DFT results

Task: estimate the r²SCAN result for In8Bi [I4/mmm].
Answer: mean Bader atomic volume of indium 26.8 Å^3 and mean Bader atomic volume of bismuth 31.6 Å^3

Q: What does HSE give for C13H14Br2 [P-1]?
A: The computed minimum direct energy gap is 5.28 eV and the computed band gap with SOC is 5.28 eV.